Computed values

Within rev-vdW-DF2, MoF6(ads) → MoF5(ads) + F(ads) on tetragonal MoSi2(112) (Si termination, F precoverage 9.7 nm⁻²) (surface cell area 1.24 nm²) (remark: this method missed its lab check on clean surfaces' barriers; the barrier may be too high, as the path starts above the reactants' lowest state; the surface itself rearranges; the layer rearranges into a higher form than its reference, and a lower one may exist; may include a further rebuilding of the surface; any barrier to entering the layer is left out) is found to have an E_TS − E(gas-phase reactant) of -0.39 eV.
Within r2SCAN, Na on Si's site in WSi2 (I4/mmm) is found to have a Na Bader charge of 0.72 e, a local magnetic moment on Na of 0.0 Bohr magnetons, an Ω_rel of 6.4 Å³, a d_min(Na-Si) of 2.58 Å and a d_min(Na-W) of 2.71 Å.
A surface O atom (bonded to H and Hf, and to Al of the adsorbate; 0.1 Å above the adsorbate-free surface's top heavy atom) beside the adsorbed product of the step O-H* + AlEt3 → O-AlEt2* + C2H6 on hydroxylated monoclinic HfO2 (-111) facet with 2.3 terminal OH and 2.3 μ-OH groups per nm² (coverage 0.76 × 10¹⁴ cm⁻²) was studied in HSE06 ΔSCF on r²SCAN+rVV10 geometries (remark: its lab check passed, but had no case like this; the product may have lower forms), where its O 1s binding energy (referenced to the vacuum level of the adsorbate-free surface, calibrated to one measured line) equals 537.07 eV and its XPS chemical shift of O 1s from the substrate component equals 1.87 eV.
Within RPBE//rev-vdW-DF2, the reaction Ti(C2H5)Br3* → Ti(C2H4)Br3* + H* on Al-terminated γ-TiAl(110) (remark: further bonds break past the saddle) is found to have an E_TS − E_IS, with the adsorbed reactant as initial state of 0.91 eV.
An O atom (bonded to 3 Ga; 3.62 Å from the defect) at an O vacancy holding one H (charge -1; as H on metal; the missing O was bonded to 4 Ga; nearest metals Ga at 1.2 Å, Ga at 1.5 Å, Ga at 3.2 Å, Ga at 3.4 Å and Ga at 3.4 Å) in Ga2O3 with an amorphous structure was studied in r2SCAN (remark: such values missed their lab check; a learned potential made the glass; metals trap two of the electrons, and in HSE06 such forms are almost never as stable as charge +1), where its ¹⁷O quadrupole coupling constant (C_Q) equals 4.33 MHz and its electric-field-gradient (EFG) asymmetry η equals 0.43.
SnO2 (tetragonal, P42/mnm) with 6.25% Pb occupancy of the Sn site (1.7×10²¹ cm⁻³) (non-SOC calculation, ordered array of neutral impurities, host at its undoped r2SCAN lattice constants) was studied in r2SCAN (remark: not checked against measurements), where its conduction-band velocity normalised to the undoped value, after correction for supercell folding, at the energy to which one electron per dopant would fill the band equals 0.95, its spectral weight retained by the unfolded CB at the energy that one electron per dopant would fill it to equals 73 %, its site-projected CB weight on Pb (at the filling level for 1 electron/dopant) equals 21 % and its site-projected conduction-band weight (replaced atom, before doping, at the level reached with one electron per dopant) equals 3.2 %.
Mg2Rh (No. 139) (at the r2SCAN equilibrium geometry) was studied in PBEsol + Boltzmann transport with a constant mean free path (remark: not checked against measurements), where its orbital MR (B ⊥ I, Bλ = 100 T nm, three-axis average) equals 0.53 %, its orbital MR (B ⊥ I, Bλ = 1000 T nm, three-axis average) equals 18 %, its orbital magnetoresistance with field parallel to current (average of three axes, B times mean free path = 100 T nm) equals 0.22 % and its orbital magnetoresistance with field parallel to current (average of three axes, B times mean free path = 1000 T nm) equals 9.4 %.
Ga–Sc co-doped polar o-phase Hf0.5Zr0.5O2 (Pca2_1) with Ga on 6.25% and Sc on 6.25% of cation sites, compensated by vacancies on 3.12% of O sites (unstressed, disorder represented by a single Hf14Zr14Ga2Sc2O62 quasirandom cell) was studied in r²SCAN+rVV10 (remark: not checked against measurements; a more distorted form of the stress-free polar phase is lower), where its tr(ε_∞)/3 equals 4.77.
the surface reaction cyclo[C(CH2CH3)(SiI2)CHCHCHCH]* → cyclo[C(CH2CH3)(SiI)CHCHCHCH]* + I* over the Si-terminated (111) plane of CoSi2 was studied in r²SCAN+rVV10//rev-vdW-DF2 (remark: the same calculation in rev-vdW-DF2 missed its lab check; the saddle has no imaginary mode on a rigid slab; the top lies below the separated reactants or products), where its E_TS − E_IS, with the adsorbed reactant as initial state equals -0.03 eV.
An In atom (bonded to 5 O and 1 H; to 6 O without the defect; 2.31 Å from the defect) at an O vacancy holding one H (charge -1; as H on metal; the missing O was bonded to 1 In, 2 Ga and 1 Zn; nearest metals Ga at 1.8 Å, Ga at 2.1 Å, In at 2.3 Å, Zn at 2.4 Å and In at 3.7 Å) in InGaZnO4 with an amorphous structure was studied in HSE06 on r²SCAN geometries (remark: such values missed their lab check, which had only other elements; a learned potential made the glass; metals trap two of the electrons, and in HSE06 such forms are almost never as stable as charge +1), where its ¹¹⁵In NMR quadrupolar coupling parameter C_Q equals 259 MHz.
An ordered monolayer of the alcohol C4H10O (R-OH → RO* + H*, R = butyl, H* on a surface anion) on bare monoclinic WO3(001) (1.84 molecules per nm², 1 per cell) was studied in rev-vdW-DF2 (remark: protons moved, so the layer isn't quite the equation's product), where its number of gauche defects in the tails equals 0 per cell, its average number of bonds between adsorbate and surface, N_b equals 1 per molecule and its molecule–substrate bond length d(O–W) equals 2.25 Å.
Mo(OH) adsorbed on Mo(321) was studied in rev-vdW-DF2 (remark: some starts fell apart, so it may be short-lived), where its net charge of the adsorbed species by Bader analysis equals -0.54 e, its adsorption-induced work function shift Δφ for a surface area of 1.11 nm² per adsorbate equals -0.45 eV and its highest harmonic wavenumber of the adsorbate equals 3605 cm^-1.
Within RPBE//r²SCAN+rVV10, the etch step (*Si)SiF3 → *SiF + SiF2(g) (SiF2 leaving; once the site has reacted with 2 F2; Ge in place of one of the site's Si neighbours) on mono-F-terminated Si(100)-(2×1) (one F bonded to each dimer atom) (1.18 nm² surface cell) (remark: r2SCAN+rVV10 missed its lab check on barriers) is found to have a forward activation energy of 1.95 eV, a barrier for the reverse step, starting from an intermediate of -0.02 eV and an overall barrier including desorption (largest rise from any state to a later one) of 2.01 eV.
Within r²SCAN ΔSCF on r²SCAN+rVV10 geometries, an O atom (in C3H9O3Si; bonded to C and O; accepting an H bond from O) of the adsorbed product of the step O-SiMe3* + O3 → O-SiMe2(CH2-OOOH)* (earlier: SiMe3(NMe2) binds at O-H and loses NMe2 as HNMe2) on α-cristobalite SiO2(101) with 4.9 single silanols per nm² (coverage 0.61 per nm²) (remark: its lab check passed, but had no case like this; the product may have lower forms) is found to have an O 1s binding energy (referenced to the vacuum level of the adsorbate-free surface, calibrated to one measured line) of 539.52 eV, a XPS chemical shift of O 1s from the substrate component of 1.55 eV, an initial-state contribution to the O 1s core-level shift relative to the substrate peak of 1.92 eV and a final-state contribution to the O 1s core-level shift relative to the substrate peak of -0.37 eV.
Within ωB97M-V/SMD//B3LYP-D4 with 12 explicit outer waters, [Ga(NH3)2(OH)(H2O)3]²⁺(aq) (singlet state, octahedral geometry) is found to have a net IAO charge on the outer-sphere waters of 0.42 e.
Within rev-vdW-DF2, OH* → H* + O* on I-precovered Ru(0001) (5.9 I/nm²) (surface cell area 1.02 nm²) (remark: not checked against measurements) is found to have a Δ_rE for separately adsorbed species of -0.22 eV.
the aqueous conversion of [In(C2H7O7P2)(H2O)4]²⁺ (octahedral, singlet, ligand bound by 2 phosphoryl O, protonated at alcohol O and phosphoryl O ×3) to [In(C2H7O7P2)(H2O)5]²⁺ (octahedral, singlet, ligand bound by 1 phosphoryl O, protonated at alcohol O and phosphoryl O ×3) (balanced by liquid water; ligand, in any protonation state: 1-hydroxyethane-1,1-diphosphonate) was studied in ωB97M-V/SMD//B3LYP-D4 with no outer waters (remark: not checked against measurements), where its standard Gibbs free energy change at 25 °C equals 8.0 kJ/mol.
Within r2SCAN, interstitial H in amorphous Ga-Zn-O with an Ga/Zn atomic ratio of 1/2 (number of atoms: 156, sample index: 2, Fermi level: CBM, reference: ½H2) (remark: a learned potential made the glass; not checked against measurements) is found to have a ΔE_f of the most stable configuration among the sites, q = +1 of -1.28 eV and a defect formation energy at the lowest-energy site (q = -1, only the hydride counted for q = -1) of 0.75 eV.
[Y(H2O)8]³⁺(aq) + NH2OH(aq) ⇌ [Y(NH2OH)(H2O)7]³⁺(aq) + H2O (ligand, in any protonation state: hydroxylamine) was studied in DLPNO-CCSD(T)/CBS//B3LYP-D4 plus ωB97M-V/SMD solvation with no outer waters (remark: the same calculation in ωB97M-V/SMD missed its lab check; the method's mean absolute error on like measurements is 9.5 log units), where its common logarithm of the equilibrium binding constant at 25 °C equals 0.2.
thermal ALD of RuSi using RuH2(PF3)4 followed by SiH3CH3 on Ru/Si-terminated CsCl-type RuSi(110) (doses: 10 Pa for 2 s then 100 Pa for 10 s, with 5 s purges) was studied in a mean-field microkinetic model on optB88-vdW//rev-vdW-DF2 (worse than guessing on published processes) (remark: this model missed its lab check; growth from the precursor alone may be false; saturation is unsure, as dense layers rebuild the surface; no growth of RuSi, with solid C favoured; that may be false, as this functional puts deposition too far uphill), where its net per-cycle Ru growth at 200 °C equals 0.00 atoms/nm² and its net per-cycle Si growth at 200 °C equals 0.00 atoms/nm².
surface decomposition of COH* to CO* + H* on the Al termination of RuAl(100) was studied in RPBE//rev-vdW-DF2, where its E_TS − E_IS, with the adsorbed reactant as initial state equals 0.88 eV.
wurtzite AlN co-doped with Mg (8.33% of cation sites) and Hf (8.33% of cation sites) ((0001) film, +2% biaxial strain, one Al40Mg4Hf4N48 SQS, single-domain) was studied in r2SCAN (remark: the same calculation in r2SCAN+rVV10 missed its lab check), where its effective thin-film piezoelectric coefficient d33,f (substrate-clamped, along the surface normal) equals 9.53 pm/V.
a pair of neutral N and Na atoms in vacuum (lowest state found, referenced to the free atoms) was studied in scalar-relativistic CCSD(T) (remark: not checked against measurements), where its interaction potential at an internuclear distance of 1.3 Å equals 6.827 eV, its interaction potential at an internuclear distance of 1.4 Å equals 4.766 eV, its interaction potential at an internuclear distance of 1.5 Å equals 2.708 eV, its interaction potential at an internuclear distance of 1.6 Å equals 1.338 eV and its interaction potential at an internuclear distance of 1.8 Å equals -0.054 eV.
Within a collision-limit estimate on r²SCAN-D4//PBE0-D3(BJ), the gas-phase reaction BiMe2(iBu) → BiMe2 + iBu (remark: not checked against measurements) is found to have a log10 of an upper bound on the high-pressure rate constant in s⁻¹ at 200 °C of -0.5, a log10 of an upper bound on the high-pressure rate constant in s⁻¹ at 300 °C of 3.1 and a log10 of an upper bound on the high-pressure rate constant in s⁻¹ at 400 °C of 5.5.